DFT results

We ran RPBE//rev-vdW-DF2 on HCOOH* → CHOH* + O* on Mo(321) precovered with 10.8 F/nm² (in-plane cell area 1.11 nm²) (remark: not checked against measurements) and found that its reaction energy at infinite separation of the adsorbed species is -0.15 eV.